Calculated properties

When an O atom (bonded to 1 Ga and 3 Zn at 1.84 to 2.37 Å) in amorphous Ga-Zn mixed oxide with a molar Ga-to-Zn ratio of 1:5 (no defects, quench #3) is calculated with LAK on r2SCAN geometries (remark: such values missed their lab check; a learned potential made the glass), the quadrupole coupling C_Q of ¹⁷O is 3.03 MHz.

When the band of the umbrella of CH3 bonded to N (mixed with the antisymmetric deformation of CH3 bonded to N; 9 modes per cell) at the reacting site after the step Hf(NMe2)4 → Hf(NMe2)3* + NMe2* on bare aluminum (111) substrate (computational cell 1.1 nm² in area) is calculated with rev-vdW-DF2 (remark: not checked against measurements; the product may have lower forms), the infrared intensity (per cell, field normal to the surface) is 3.6 km/mol.

We ran LAK on r2SCAN geometries on a Ga atom (bonded to 4 O at 1.82 to 1.87 Å) in amorphous Ga-Zn mixed oxide with a molar Ga-to-Zn ratio of 2:1 (no defects, quench #5) (remark: such values missed their lab check; a learned potential made the glass; the sign means little, as η is near 1) and found that its quadrupole coupling C_Q of ⁷¹Ga is -10.4 MHz.

We ran rev-vdW-DF2//r2SCAN+rVV10 on the reaction O-H* + Ti(OiPr)4 → O-Ti(OiPr)3* + iPrOH (first ligand exchange) on hydroxylated m-ZrO₂(1̄11) surface with 4.5 nm⁻² of bridging OH (simulation box cross-sectional area: 1.33 nm2) (remark: not checked against measurements; includes a rearrangement of the surface) and found that its adsorption energy before reaction (negative if bound) is -2.89 eV.

When gaseous SiF2(OiPr) (name: difluoro(isopropoxo)silicon) is calculated with binary-encounter-Bethe (BEB) theory on G0W0 levels//ωB97X-D3(BJ) (remark: not checked against measurements), the electron energy at the peak of the ionization cross section is 87 eV.

We ran DFT-r2SCAN on the point defect W_Al in w-aluminum nitride (net charge: +2, unpaired electrons: 1) (remark: the force constants are rough) and found that its stretching force constant between W and N (the 2 nearest N) is 16.8 eV/Å², its stretching force constant between W and N (the 3rd nearest N) is 18.1 eV/Å² and its stretching force constant between W and N (the 4th nearest N) is 14.9 eV/Å².

When Ni in place of one N atom 4.3 Å below the TiN(100) surface is calculated with BEEF-vdW on rescaled rev-vdW-DF2 geometries (remark: the same calculation in rev-vdW-DF2 missed its lab check on pure metals), the substitution energy (Ni taken from ferromagnetic solid Ni, N returned to gaseous NH3 minus 3/2 H2) is 4.30 eV.

When the reaction CH₃C(O)OOH + Si(OH)₃(SiH₂PH₂) → CH₃COOH + Si(OH)₃(OSiH₂PH₂) in aqueous solution (undissociated solutes at 1 mol L⁻¹ in pure water, no explicit solvent molecules) is calculated with PBE0-D3(BJ)/SMD//B3LYP-D4 (remark: checked against only a few measurements), the Gibbs energy of reaction at 25 °C is -524.4 kJ/mol.